With optB88-vdW, we obtain for Sc at the Ta position in Ba2LaTaO6 (C2/m, monoclinic) (site fraction 1/4) (remark: doubtful: it includes the strain energy of another functional's geometry) a ΔE_sub of 4.00 eV.

With HSE12, we obtain for a (100)-cut slab of LaIrSn3 (~10 Å thick, indexed on the ordered crystal's axes) a vacuum work function of 4.24 eV.

With DFT-r2SCAN, we obtain for O substituting for N (next to 3 Hf, 2 N and 3 Ti) in HfZrTiN3 (P-6m2) (1 in 24) a D(E) averaged from about 0.4 eV below to about 0.4 eV above EF of 0.293 states/eV per atom.

With r2SCAN+rVV10, we obtain for a neutral Co vacancy in Sc4IrCo2 (R-3m, rhombohedral) (periodic cell with 28 atoms) a D(E) averaged from about 0.4 eV below to about 0.4 eV above EF of 0.581 states/eV per atom.